Computed values

PET-OMAD-S (machine-learned potential) gives a Bi2Te3-type In<sub>2</sub>Te<sub>3</sub>(11-20) slab [No. 166] (film 6.4 angstroms in thickness) a surface energy of 0.44 J/m².